Simulation summary

LAK on r2SCAN geometries predicts that a Zn atom (bonded to 4 O; 3.48 Å from the defect) at an O vacancy with one H 2.8 Å away (charge -1; as H on metal; the missing O was bonded to 2 Ga and 1 Zn; the metals nearest to the vacant site are Ga at 1.5 Å, Zn at 1.9 Å, Ga at 2.1 Å, Zn at 3.3 Å and Ga at 3.4 Å) in amorphous Ga-Zn-O with Ga:Zn = 1:1 (remark: such values missed their lab check; a learned potential made the glass; metals trap two of the electrons) has a quadrupole coupling C_Q of ⁶⁷Zn of 24.9 MHz. transition-state theory on HSE06-D3(BJ)//r2SCAN+rVV10 gives the ligand transfer F* + SiHCl(CH3)2 → Cl* + SiHF(CH3)2, which hands Cl to a top Sn atom (originally bonded to 5 O and 1 F) on fluorinated rutile SnO$_{2}$(110) (9.3 F/nm²) (1.29 nm² surface cell) (remark: r2SCAN+rVV10 missed its lab check on barriers; a lower path may exist; sensitive to the slab's thickness) a log10 of the rate of crossing the barrier in s⁻¹ (from the gas at 1 Torr, per free site, 150 °C) of -8.2, a log10 of the rate of crossing the barrier in s⁻¹ (from the gas at 1 Torr, per free site, 250 °C) of -6.6, a log10 of the rate of crossing the barrier in s⁻¹ (from the gas at 1 Torr, per free site, 350 °C) of -5.4, a log10 of the rate constant of crossing the barrier in s⁻¹ (from the adsorbed state, 150 °C) of -2.3, a log10 of the rate constant of crossing the barrier in s⁻¹ (from the adsorbed state, 250 °C) of 0.4 and a log10 of the rate constant of crossing the barrier in s⁻¹ (from the adsorbed state, 350 °C) of 2.2. RPBE on r2SCAN geometries gives Mg dissolved in tungsten mononitride (WN) (Pm$\bar{3}$m, #221) (chemical potentials bounded by the elemental phases or spontaneous vacancy formation, competing compounds not considered) (remark: not checked against measurements; this route is in doubt) an equilibrium activation energy of diffusion as an interstitial, from its most stable site (W-rich) of 7.20 eV and an equilibrium activation energy of diffusion as an interstitial, from its most stable site (N-rich) of 7.20 eV. harmonic transition-state theory on r2SCAN+rVV10//rev-vdW-DF2 gives the decomposition of adsorbed Co(CO)$_{4}$ to adsorbed Co(CO)$_{3}$ and CO over Al/Co-terminated CoAl(110) with 17.6 preadsorbed cobalt atoms per square nanometer (surface cell area 0.91 nm²) (remark: the same calculation in rev-vdW-DF2 missed its lab check on clean surfaces' barriers; the energy of spin polarization is rev-vdW-DF2's; an adsorbed state may be short-lived; it may split as it lands; the slab's lower magnetic state isn't used; may be too fast, as any rise to the separated fragments isn't counted; may be off by tenths of an eV, from the treatment of spin) a log10 of the forward rate constant in s⁻¹ (200 °C) of 11.2, a log10 of the forward rate constant in s⁻¹ (300 °C) of 11.5 and a log10 of the forward rate constant in s⁻¹ (400 °C) of 11.8. optB86b-vdW on r2SCAN geometries gives Nb migration by the vacancy mechanism in Ti3SiC2 (P63/mmc) (on Si's site, paired with a vacancy of Si) (remark: the same calculation in r2SCAN missed its lab check) an activation energy of diffusion at a fixed vacancy concentration of 1.04 eV. HSE06 predicts that a scandium substitutional on silicon adjacent to a missing carbon atom (Sc$_{\mathrm{Si}}$–V$_{\mathrm{C}}$) in 4H-carborundum (P6$_{3}$mc, #186) (4H polytype, charge 0, spin 1/2, on the hexagonal site of C and the quasi-cubic site of Si, about Cs symmetry, nucleus: Si with 4 C at 1.88 to 1.89 Å, 3.01 Å from the atom with the most spin, mean of 2 alike) has a net spin on the atom (in its Voronoi cell) of 0.012 electrons, a net s spin on the atom (in its PAW sphere) of 0.002 electrons, a net p spin on the atom (in its PAW sphere) of 0.004 electrons and a net d spin on the atom (in its PAW sphere) of 0.002 electrons. DD-r2SCAN gives antimony on a lattice site adjacent to tellurium on a lattice site (Sb$_{\mathrm{Si}}$–Te$_{\mathrm{Si}}$) in diamond cubic elemental silicon (Fd$\bar{3}$m, #227) (total spin moment of 0 μB in the +1 charge state and 1 μB in the 0 charge state) (remark: it has rearranged away from the named sites; depends on the cell's size) a mass-weighted displacement ΔQ between the charge states (+1/0) of 0.83 amu^½ Å and a largest displacement of an atom between the charge states (+1/0) of 0.06 Å. r2SCAN+rVV10 gives the reaction Ge-Se + NH3 → Ge-NH2 + H-Se of one molecule with one Ge-Se bond in amorphous GeSe (at one 2.51 Å bond picked for a low product, with the attacked Ge bonded to 3 Se, and the leaving Se to 2 Ge at an angle of 101° to the bond, at the transition state) (remark: a learned potential made the glass; the attacked bond doesn't fully break) an imaginary wavenumber with the rest of the glass held still of 384 cm-1, a distance from the attacked Ge to the leaving Se of 3.06 Å, a distance from the attacked Ge to the molecule's N of 1.95 Å, a distance from the molecule's N to the transferred H of 1.71 Å and a distance from the leaving Se to the transferred H of 1.54 Å. r2SCAN with HSE06 band edges predicts that molybdenum at an interstitial site (Mo$_{\mathrm{i}}$) in MgZn$_{3}$Se$_{4}$ (P$\bar{4}$3m, #215) (ordered alloy, chemical potentials referenced to the elemental phases) (remark: a lower state may be missing; not checked against measurements) has a formation energy with Fermi level in mid gap of 3.71 eV and a most stable charge with Fermi level in mid gap of 2 e. r2SCAN+rVV10//rev-vdW-DF2 gives the reaction Rh(CH3C(O)CHC(CH2)O)(cod)* → Rh(cod)* + CH3C(O)CHC(CH2)O* on Rh(100) (cod: 1,5-cyclooctadiene) (remark: the same calculation in rev-vdW-DF2 missed its lab check; a bond is so stretched that an adsorbate may be little more than its pieces; the saddle has no imaginary mode on a rigid slab; the barrier may be too low, as DFT didn't follow the whole path) an activation barrier from the adsorbed reactant of 0.39 eV. DD-PBE0 on HSE06 geometries predicts that Co on Si's site in Si2N2O (Cmc21) (charge -2, spin 3/2, about C1 symmetry, nucleus: O with 1 Si at 1.56 Å and 1 Co at 1.87 Å, 1.87 Å from the atom with the most spin) has an isotropic ¹⁷O hyperfine coupling a of -14.3 MHz, an axial ¹⁷O hyperfine coupling b (A∥ = a + 2b) of -1.87 MHz, a quadrupole coupling eQVzz/h of ¹⁷O of -2.54 MHz and a net spin on the atom (in its Voronoi cell) of 0.069 electrons. G0W0@ωB97X-D3(BJ)//ωB97X-D3(BJ) predicts that gaseous Ir(acac)(chd) (name: (acetylacetonato)(1,3-cyclohexadiene)iridium) (remark: not checked against measurements) has a binding energy of occupied level 25 (counted from the highest, with levels of like energy grouped) of 19.9 eV, a binding energy of occupied level 26 (counted from the highest, with levels of like energy grouped) of 22.5 eV, a binding energy of occupied level 27 (counted from the highest, with levels of like energy grouped) of 23.2 eV, a binding energy of occupied level 28 (counted from the highest, with levels of like energy grouped) of 23.8 eV, a binding energy of occupied level 29 (counted from the highest, with levels of like energy grouped) of 24.6 eV and a binding energy of occupied level 30 (counted from the highest, with levels of like energy grouped) of 26.2 eV. RPBE//r2SCAN+rVV10 predicts that the reaction H(g) → H(surface) on H-covered Nb(110) at a coverage of 13.0 H atoms/nm², starting from the clean surface (0.92 nm² surface cell) (remark: r2SCAN+rVV10 missed its lab check) has a mean reaction energy (from zero up to this coverage) of -3.08 eV. r2SCAN+rVV10 predicts that the reaction Hf(HCOO)2* + 2 F* → Hf vacancy + HfF2(HCOO)2(g) at a top Hf atom (originally bonded to 6 F; already out on the surface, 6.3 Å from its lattice site) on fluorinated monoclinic HfO$_{2}$($\bar{1}$11) surface at a F coverage of 18.3 nm⁻² (reconstructed surface, 1.31 nm² cell) (remark: not checked against measurements; includes a rearrangement of the surface; the surface has many rebuilt forms, and lower ones may exist; the surface is metastable, as it has a lower form) has a desorption energy of the etch product of 3.76 eV. r2SCAN+rVV10 predicts that the reaction Si-Si + NH3 → Si-NH2 + H-Si of one molecule with one Si-Si bond in amorphous Si$_{52}$N$_{56}$H$_{16}$ (a model of Si-rich SiN:H at 13 at.% H concentration) (selected typical bond: 2.34 Å, target Si coordination: 3 N and 1 Si, leaving Si coordination: 2 N and 2 Si, angles to the bond at the leaving atom: 98°, 118°, 121°) (remark: this method missed its lab check on reaction energies; the glass is a bond-switching model; other bonds change too) has a free energy of reaction (each gas at 1 bar, 25 °C) of 1.61 eV, a free energy of reaction (each gas at 1 bar, 400 °C) of 2.27 eV and a free energy of reaction (each gas at 1 bar, 900 °C) of 3.11 eV. r2SCAN on HSE06 geometries predicts that a carbon substitutional on oxygen adjacent to a zirconium substitutional on hafnium (C$_{\mathrm{O}}$–Zr$_{\mathrm{Hf}}$) in hafnium(IV) oxide (HfO$_{2}$) (Pca2$_{1}$, #29) (charge -1, spin 1/2, on the O site with 4 Hf at a mean 2.18 Å, about C1 symmetry, nucleus: C with 3 Hf at 2.13 to 2.22 Å and 1 Zr at 2.19 Å, part of the defect and with the most spin) (remark: this charge is never the stable one; the electron may be partly the host's own; in a test radical the isotropic part was over 25% off the all-electron value) has an isotropic ¹³C hyperfine coupling a of 78.5 MHz and an axial ¹³C hyperfine coupling b (A∥ = a + 2b) of 59.8 MHz.